First-principles data

rev-vdW-DF2 run on F atom adsorbed on Ru(0001) at a F precoverage of 11.8 nm⁻², 1.02 nm² of surface per periodic cell finished: nearest surface Ru distance from adsorbate F = 2.12 angstrom